DFT results

r2SCAN gives Ti₂IrPt (No. 123) an Ir-site V_zz of 5.00 ×10²¹ V/m² and a η_Q(Ir) of 0.00. r2SCAN + SOC predicts that Zr₂CrFe₃ (No. 194) has a MAE density of 1.09 MJ/m³ and an anisotropy energy E_ani of 0.15 meV per magnetic atom. r2SCAN+rVV10 gives Hg₂ZnCl₆ (No. 15) a Hg-site V_zz of -36.8 ×10²¹ V/m², a η_Q(Hg) of 0.34, a Hg quadrupolar coupling constant C_Q (absolute value) of 344 MHz and a max. NQR freq. (Hg) of 175 MHz. r2SCAN with HSE06 band edges predicts that a W-on-Sb substitution in Ca₂ScSbO₆ (No. 14) (in the growth that favours it most) (remark: further charges may be stable) has a formation energy (E_F = E_g/2) of -0.51 eV. r2SCAN gives TaCoB₃ (No. 63) a lowest principal unscreened plasma frequency of 3.49 eV, a lowest plasmon frequency of 23.44 eV and a width of the energy range where the principal components of Re ε differ in sign of 0.00 eV. r2SCAN + SOC gives hole transport in double perovskite La₂MgSnO₆ a maximum S²σ/τ at 300 K of 9.9 ×10¹⁰ W/(m K² s), a maximum S²σ/τ at 600 K of 19 ×10¹⁰ W/(m K² s) and a maximum S²σ/τ at 900 K of 23 ×10¹⁰ W/(m K² s). HSE06 gives Sr on La's site next to a vacancy of O in rhombohedral LaAlO3 (R-3c) (remark: a level of Sr_La–v_O may be missing) a pair binding energy ((Sr(La)-v(O))•• formed from Sr(La)× + v(O)••, energy cost of separating the pair) of 0.19 eV. r2SCAN gives BiCuO₂ (No. 71) a polaron mass for holes of 3.2 m0. r2SCAN + SOC gives VTe₃ (No. 63) an orbital moment μ_L of V for spins parallel to [0 1 −0.48] of 0.011 μB and a V orbital magnetic moment (spin quantization axis along a) of 0.014 μB. r2SCAN gives ZnP₂O₆ (No. 9) an rms displacement of Zn along the a axis at 298 K of 0.109 Å, a √⟨u_b²⟩ of Zn at 298 K of 0.111 Å, a square root of the c-axis mean-square displacement (MSD) of Zn at 298 K of 0.122 Å, an rms displacement of P along the a axis at 298 K of 0.100 Å, a √⟨u_b²⟩ of P at 298 K of 0.101 Å and a square root of the c-axis mean-square displacement (MSD) of P at 298 K of 0.099 Å. HSE06 gives an O-on-Sb substitution in Ga₄GeSb₂Te (No. 121) an E(+/−) - E_VBM of 0.44 eV and an E_CBM - E(+/−) of 0.47 eV. r2SCAN + SOC gives SrCo₁₂B₆ (No. 166) a MAE density of 0.30 MJ/m³, an anisotropy energy E_ani of 0.029 meV per magnetic atom, a μ₀H_K of 1.2 T, a κ (magnetic hardness) of 0.96 and a BH_max limit of 81 kJ/m³. r2SCAN predicts that SrSO4 (P6422) (at 600 K) has a phonon thermal conductivity in the c direction inside one 100 nm grain of 2.2 W/mK. r2SCAN gives Ti₃MnIr₂ (No. 123) an Ir quadrupolar coupling constant C_Q (absolute value) of 137 MHz and a max. NQR freq. (Ir) of 68.6 MHz. r2SCAN + SOC gives hole transport in Bi₂Se₂S (No. 166) (remark: The undoped crystal's own electrons and holes change the coefficient by 10 μV/K or more up to 10¹⁸ per cm³ at 300 K, up to 10¹⁹ at 600 K and up to 10²⁰ at 900 K, and the second set's often at heavier doping and lower temperature too. Those values, of which some even have their sign reversed, hang on the gap, and on giving electrons and holes the same relaxation time. r2SCAN usually makes a gap too narrow. HSE06 gives these bands a gap of 0.13 eV) a Seebeck coefficient (1e+18 cm⁻³ doping, 600 K) of -10 μV/K. r2SCAN predicts that Nb3Ru2Au (P4/mmm) has an Au-site V_zz of -10.7 ×10²¹ V/m² and a η_Q(Au) of 0.00. DD-RSH-CAM predicts that a La-on-W substitution in 2H-WS₂ (No. 194) (remark: further charges may be stable) has an E_ZPL (electron capture, initial charge 0) of 1.21 eV, a structural relaxation energy after a defect of charge 0 captures an electron of 0.03 eV, a luminescence band maximum for radiative capture of an electron by the defect with charge 0 of 1.19 eV and an emission linewidth at 300 K for electron capture by the 0 charge state of 0.09 eV. r2SCAN gives Ca₂BiZrO₆ (No. 146) an average net Bader charge per Ca atom of 1.60 e, an average net Bader charge per Bi atom of 2.16 e, an average net Bader charge per Zr atom of 2.63 e and an average net Bader charge per O atom of -1.33 e. r2SCAN shifted to the HSE06 gap predicts that CsZnF₄ (No. 15) has an α_dir(589 nm) of 33 per μm. r2SCAN+rVV10 gives ZrO2-terminated cubic perovskite-structured barium zirconate (001) with an antimony(0001) overlayer (remark: this method failed a lab check: a work of adhesion's change between two substrates) a Young contact angle θ_Y of 50 °. r2SCAN gives AuGaSn₂ (No. 160) an Au-site V_zz of 1.29 ×10²¹ V/m², a η_Q(Au) of 0.00, an Au quadrupolar coupling constant C_Q (absolute value) of 17.0 MHz and a max. NQR freq. (Au) of 8.51 MHz. r2SCAN with HSE06 band edges gives an O-on-N substitution in Ba₂NH (No. 166) (in the growth that favours it most) (remark: further charges may be stable) a formation energy (charge +1, Fermi level at VBM) of -1.62 eV and a formation energy (charge 0, Fermi level at VBM) of 0.35 eV. r2SCAN gives Sc2IrPd3Si4 (P-4m2) an Ir-site V_zz of -6.53 ×10²¹ V/m² and a η_Q(Ir) of 0.00. r2SCAN gives Hf₂RuAu (No. 123) a Ru quadrupolar coupling constant C_Q (absolute value) of 11.0 MHz, a max. NQR freq. (Ru) of 3.31 MHz, an Au-site V_zz of 0.26 ×10²¹ V/m², a η_Q(Au) of 0.00, an Au quadrupolar coupling constant C_Q (absolute value) of 3.49 MHz and a max. NQR freq. (Au) of 1.74 MHz. r2SCAN+U gives eveite Mn₂(AsO₄)(OH) (at 300 K) a lattice thermal conductivity along the c axis of 2.4 W/mK. r2SCAN + SOC predicts that MoCo8 (I4/mmm) has a MAE density of -0.41 MJ/m³ and an anisotropy energy E_ani of -0.033 meV per magnetic atom. HSE06 + SOC predicts that matlockite-type BiOI has an intrinsic carrier concentration n_i at T = 900 K of 1.7e+15 cm^-3. r2SCAN predicts that the Mössbauer hyperfine parameters of 197Au in Li₈AuIn₂ (No. 166) has a Mössbauer quadrupole splitting of gold of 1.17 mm/s, an Au-site V_zz of 11.0 ×10²¹ V/m² and a η_Q(Au) of 0.00. HSE06 + SOC predicts that MnAlSi (No. 62) has an intrinsic carrier concentration n_i at T = 900 K of 3e+15 cm^-3. r2SCAN gives Ba3YSn2O9 (P-3m1) a Curie temperature T_C of 60 K. r2SCAN + SOC gives Ti₅VMn₆ (No. 71) an anisotropy energy E_ani of 0.0046 meV per magnetic atom. r2SCAN predicts that the 197Au Mössbauer spectrum of Ti4Cu3Au (P4mm) has a Mössbauer quadrupole splitting of gold of -1.40 mm/s, an Au-site V_zz of -13.2 ×10²¹ V/m² and a η_Q(Au) of 0.00.